{"compound": "Hg2MnTe3", "space_group": "Imm2", "method": "Meep, on r²SCAN with the gap of HSE06", "WGP ER (λ = 248 nm) [dB]": 24.2, "pass-axis transmittance of the wire grid at 248 nm [%]": 47}